an unsupported 5-cation-layer ZrO2 (111) slab cleaved from the centrosymmetric orthorhombic Pbcn phase (indexed on a 5.0 × 5.6 × 5.2 Å cell, in-plane lattice relaxed, with areas as cut, bare) was studied in one-shot HSE06 on r2SCAN+rVV10 orbitals and geometries (remark: not checked against measurements; the Pbcn crystal isn't quite a minimum; the film left that phase as it relaxed, and what it became depends on the search; the k-mesh can miss a band edge), where its ionisation potential averaged over the two faces equals 7.91 eV, its electron affinity χ (two-surface average) equals 2.24 eV and its calculated band gap (counting any surface states) equals 5.68 eV.